Simulation summary

r2SCAN+rVV10 predicts that a parallel bilayer of MoSe2 on WSe2 midway between AbA BcB and AbA CaC stacking (sites lettered from the bottom, anions in capitals, strained to a common lattice, doped by two symmetric gates, carriers at 300 K, atoms held fixed) (remark: not checked against measurements) has an electronic free energy minus that of the AbA BcB-stacked structure, both doped with 3×10¹³ electrons per square centimeter of 14.72 meV per unit cell.

HSE06 ΔSCF on r2SCAN geometries gives an O atom (of a hydroxyl; neighbours Ga at 1.89 Å (which has 4 O), Zn at 2.02 Å (4 O); H at 0.973 Å; 0.97 Å from the defect) at interstitial H (charge +1; as a hydroxyl; nearest metals Ga at 2.4 Å, Zn at 2.5 Å, Ga at 2.7 Å, Ga at 3.4 Å and Zn at 3.5 Å) in amorphous InGaZnO4 of low density (5.24 g/cm³) (remark: a learned potential made the glass; without the cell's charged background, about 0.2 eV higher per unit of positive charge) a ΔBE(O 1s) relative to the O mean in the defect-free film of 1.37 eV.

harmonic transition-state theory on r2SCAN+rVV10//rev-vdW-DF2 predicts that the dissociation of adsorbed CH$_{2}$NC(CH$_{3}$)NC into adsorbed CHNC(CH$_{3}$)NC and H on Ru(0001) (remark: the same calculation in rev-vdW-DF2 missed its lab check on barriers) has a lg(k$_{fwd}$/s⁻¹) at 200 °C of 11.5, a lg(k$_{fwd}$/s⁻¹) at 300 °C of 11.8, a lg(k$_{fwd}$/s⁻¹) at 400 °C of 12.0 and a base-10 logarithm of the per-site reverse rate constant in s⁻¹ at 300 °C and unit coverages of 7.4.

transition-state theory on rev-vdW-DF2//r2SCAN+rVV10 gives the ligand transfer F* + AlCl2(CH3) → Cl* + AlFCl(CH3), which hands Cl to a top Hf atom (originally bonded to 5 F and 1 O) on amorphous HfO$_{2}$ film surface carrying 6.7 fluorine atoms per nm² (lateral cell area of 1.19 nm²) (remark: r2SCAN+rVV10 missed its lab check on barriers; a higher saddle may lie on the way; one patch of a glass that a learned potential made; the products lie above the transition state; the surface is metastable, as it has a lower form) a log10 of the surface reaction rate constant in s⁻¹ at 150 °C, from the adsorbed state of 6.6, a log10 of the surface reaction rate constant in s⁻¹ at 250 °C, from the adsorbed state of 7.7 and a log10 of the surface reaction rate constant in s⁻¹ at 350 °C, from the adsorbed state of 8.5.

r²SCAN gives the Al vacancy on Al-terminated D022 Al3Hf(001) (top atoms shifted to the lowest form found in the cut's own cell) (remark: not checked against measurements) a Vineyard pre-exponential factor of 7.4 THz and a magnitude of the imaginary frequency at the transition state of 1.7 THz.

rev-vdW-DF2//r2SCAN+rVV10 predicts that the reaction HCl(g) → Cl(surface) + 1/2 H2(g) on initially unpassivated platinum (110) surface with chlorine adsorbed to an areal density of 2.3 atoms/nm² (lateral cell area of 0.87 nm²) (remark: r2SCAN+rVV10 missed its lab check; its electronic state is in doubt; r2SCAN+rVV10's magnetism here may be an artefact) has a coverage-averaged reaction energy, 0 → this coverage of -1.15 eV.

r2SCAN+rVV10 predicts that wurtzite-type Al$_{0.75}$Sc$_{0.25}$N containing Zr at 6.25% of cation sites and charge-balancing cation vacancies at 2.08% of cation sites ((0001) film, biaxial strain ε = -2%, one quasi-random cation arrangement in an Al$_{32}$Sc$_{12}$Zr$_{3}$N$_{48}$ cell) has an effective CN of N of 3.7 and an average bond distance of N to its bonded neighbors of 1.927 Å.

HSE predicts that the H$_\text{i}$-P$_\text{N}$ associate in GaN (charge 0, spin 1/2, about Cs symmetry, nucleus: P with 1 H at 1.69 Å and 4 Ga at 2.22 to 2.27 Å, part of the defect, 1.69 Å from the atom with the most spin) (remark: this charge is never the stable one; the isotropic part lacks core polarization) has a ³¹P A-tensor principal component of least magnitude of 257 MHz, a ³¹P A-tensor principal component of second-largest magnitude of 264 MHz and a strongest principal phosphorus-31 hyperfine coupling of 348 MHz.

r2SCAN+rVV10 predicts that SiH3(NMe2) adsorbed on bare MgO(100) (intact molecule, surface coverage 0.71 nm^-2) (remark: not checked against measurements) has an adsorption energy E$_{ads}$ (negative = exothermic) of -1.23 eV.

rev-vdW-DF2//r2SCAN+rVV10 gives the reaction H* + H* → H2(g) (recombinative desorption) at neighbouring atoms of two dimers in one row (Si-H and Si-H) on otherwise clean Si(001) 2×1 surface with one substitutional Sn atom dimerised with the first atom (2.36 nm² slab cell) (remark: not checked against measurements) a reaction energy to the separated products of 1.63 eV, an E$_{rxn}$, adsorbed final state, no desorption of 1.55 eV and a desorption energy of the gas-phase product of 0.08 eV.

DD-RSH-CAM predicts that Ru$_\text{i}$ in ZnSe (remark: a lower state may be missing; this method missed its lab check on levels) has a ZPL energy for hole capture by the 0 charge state of 1.88 eV, a structural relaxation energy after a defect of charge 0 captures a hole of 0.46 eV, an avg. phonon energy (h⁺ capture at q = 0) of 20 meV, a lower-bound estimate of the Huang–Rhys parameter S for hole trapping in charge state 0 of 23.0, a classical barrier ΔE$_{b}$ for non-radiative hole capture in the 0 charge state of 1.10 eV and an E$_{em}$ (radiative h⁺ capture, initial charge 0) of 1.42 eV.

r²SCAN gives MAX-phase Ti$_{2}$AlN (remark: not checked against measurements) a Ti-s fraction of the projected DOS at the Fermi energy of 2 %, a Ti p contribution to the projected density of states at the Fermi level of 2 %, a Ti d contribution to the projected density of states at the Fermi level of 85 %, an Al p contribution to the projected density of states at the Fermi level of 8 %, an Al d contribution to the projected density of states at the Fermi level of 1 % and a N p contribution to the projected density of states at the Fermi level of 2 %.

rev-vdW-DF2 predicts that the band of the skeletal bend at N bonded to two C and Mo (mixed with the skeletal bend at Mo bonded to three N and O; one mode per cell) at the reacting site after the step O-H* + Mo(NtBu)2(NMe2)2 → O-Mo(NtBu)2(NMe2)* + HNMe2 on hydroxylated α-cristobalite SiO$_{2}$(101) (single silanols, 4.9 OH/nm²) (lateral cell size 1.6 nm²) (remark: not checked against measurements; the product may have lower forms) has an IR intensity per cell with the field normal to the surface of 0.1 km/mol.

GGA-PBEsol predicts that Ca-Si co-doped wurtzite GaN with 16.7% Ca and 16.7% Si on the cation sites (stress-free, single Ga$_{32}$Ca$_{8}$Si$_{8}$N$_{48}$ special quasirandom structure, collective polarization reversal through the hexagonal-BN-like intermediate) (remark: the same calculation in r2SCAN+rVV10 missed its lab check; real films switch at far lower fields) has a theoretical intrinsic coercivity from the steepest slope of the polarization-reversal path, forward of 41.8 MV/cm and an ideal coercive field from the steepest point of the switching energy profile, backward of 44.2 MV/cm.

GGA-PBEsol gives an isolated Cu atom adsorbed on W(110) covered by two pseudomorphic Ag overlayers (remark: not checked against measurements; the added element's arrangement is assumed) an adatom migration barrier for hopping in the most favorable direction of 0.351 eV and an E$_{a}$ for exchange with a surface atom of 0.854 eV.

r2SCAN+rVV10 gives the reaction P-O + HF → P-F + H-O of one molecule with one P-O bond in amorphous Si$_{28}$B$_{6}$P$_{4}$O$_{75}$ (BPSG, 3 B : 2 P : 14 Si) (at one 1.57 Å bond picked for a low transition state and for a low product, with the attacked P bonded to 4 O, and the leaving O to 1 P and 1 Si at an angle of 151° to the bond, with the molecule beside it, before it reacts) (remark: the glass is a bond-switching model) an interatomic distance from the attacked P center to the leaving-group O of 1.55 Å, a separation between the P under attack and the incoming molecule's F of 3.14 Å, a r(F_mol···H_transferred) of 0.97 Å and a distance of the transferred hydrogen atom from the leaving oxygen atom of 3.88 Å.

scalar-relativistic ωB97M-V predicts that an isolated pair of neutral Ne and Ir atoms (lowest electronic state found, relative to the separate atoms) (remark: not checked against measurements; lacks spin-orbit coupling, which matters here) has a potential energy of interaction with the atoms 1.5 Å apart of 8.231 eV, a potential energy of interaction with the atoms 1.6 Å apart of 5.222 eV, a potential energy of interaction with the atoms 1.8 Å apart of 2.407 eV, a potential energy of interaction with the atoms 2 Å apart of 1.286 eV, a potential energy of interaction with the atoms 2.2 Å apart of 0.655 eV and a potential energy of interaction with the atoms 2.4 Å apart of 0.379 eV.

r²SCAN gives migration of the S interstitial in Cu (Fm-3m) (remark: not checked against measurements; the small cell strains the saddle, raising its energy) a migration energy for three-dimensional diffusion excluding zero-point energy of 0.63 eV and a migration energy for three-dimensional diffusion including zero-point energy of 0.61 eV.

r2SCAN+rVV10 gives a free-standing (011) film of 7 cation layers cut from antipolar orthorhombic (Pbca) Hf0.5Zr0.5O2 (indexed on a 10.0 × 5.2 × 5.1 Å cell, Hf and Zr in alternate planes, bare) (remark: not checked against measurements) a cation sublattice layer spacing L1–L2 (L1 at the face with the higher vacuum level E$_{vac}$) of 1.628 Å, a cation sublattice layer spacing L2–L3 (L1 at the face with the higher vacuum level E$_{vac}$) of 1.880 Å, a cation sublattice layer spacing L3–L4 (L1 at the face with the higher vacuum level E$_{vac}$) of 1.823 Å, a cation sublattice layer spacing L4–L5 (L1 at the face with the higher vacuum level E$_{vac}$) of 1.817 Å, a cation sublattice layer spacing L5–L6 (L1 at the face with the higher vacuum level E$_{vac}$) of 1.874 Å and a cation sublattice layer spacing L6–L7 (L1 at the face with the higher vacuum level E$_{vac}$) of 1.637 Å.

transition-state theory on rev-vdW-DF2//r2SCAN+rVV10 gives tricarbonyl(trimethylenemethane)ruthenium adsorbed on a full inhibitor layer of 3-hexyne (bound by hexyne + H* → C6H11*; 2.8 per nm²) on Cu2O(100) with 5.6 bridging OH per nm² (a model of copper's native oxide) (1.43 nm² cell, gas at 10 Pa) (remark: not checked against measurements; with estimated vibrations) a log10(θ) at adsorption-desorption equilibrium for the intact molecule, 250 °C, reactions ignored of -10.5.

PBE0-D3(BJ)//ωB97X-D3(BJ) predicts that the gas-phase dissociation GaH(NMe2) → GaH + NMe2 (remark: not checked against measurements) has a 0 K bond dissociation energy of 1.63 eV.

harmonic transition-state theory on RPBE//rev-vdW-DF2 gives the elementary step OSiO* + * → SiO* + O* on NbSi$_{2}$(10-12) with Si termination (remark: the surface itself rearranges; the barrier may be too low, as DFT didn't follow the whole path) a lg(k$_{fwd}$/s⁻¹) at 200 °C of 7.5, a lg(k$_{fwd}$/s⁻¹) at 300 °C of 8.4, a lg(k$_{fwd}$/s⁻¹) at 400 °C of 9.1 and a base-10 logarithm of the per-site reverse rate constant in s⁻¹ at 300 °C and unit coverages of 6.4.

r2SCAN-D4//ωB97X-D3(BJ) predicts that the SiF + Br⁻ channel of DEA to gaseous SiFBr (remark: not checked against measurements) has a thermochemical threshold at 0 K of 0.65 eV.

rev-vdW-DF2 predicts that adsorbed cyclic CH$_{2}$CH$_{2}$CH$_{2}$CHCH on the Ti$_{5}$Si$_{3}$(0001) surface exposing both Si and Ti (remark: the program warned about an electronic state) has a ΔZPE_ads of -0.04 eV, a net QTAIM charge on the adsorbate of -0.88 e, a ΔΦ$_{ads}$ at an area of 1.44 nm² per adsorbate of -0.36 eV and a highest harmonic vibrational frequency of the adsorbate of 2997 1/cm.